Computed values

We ran r2SCAN on F trapped at a vacancy of N in Nb4N3 (I4/mmm) (the lowest of the inequivalent N sites, F next to 6 Nb) (remark: not checked against measurements; the lowest interstitial has a host atom off its site, which may take a high barrier to reach) and found that its binding energy of interstitial F to the vacancy (positive if they attract, without zero-point energy) is 0.96 eV and its binding energy of interstitial F to the vacancy (positive if they attract, with zero-point energy) is 0.95 eV.
We ran r2SCAN on F trapped at a vacancy of Mo in MoN (Pnma) (F next to 2 Mo and 3 N, host N displaced off the lattice sites) (remark: not checked against measurements) and found that its binding energy of interstitial F to the vacancy (positive if they attract, without zero-point energy) is 2.02 eV and its binding energy of interstitial F to the vacancy (positive if they attract, with zero-point energy) is 2.03 eV.
We ran PBEsol on rescaled r²SCAN geometries on F bound to the C vacancy in ZrC (Fm-3m) (F adjacent to 6 Zr) (remark: not checked against measurements) and found that its binding energy of interstitial F to the vacancy (positive if they attract, without zero-point energy) is 3.90 eV and its binding energy of interstitial F to the vacancy (positive if they attract, with zero-point energy from r2SCAN) is 3.91 eV.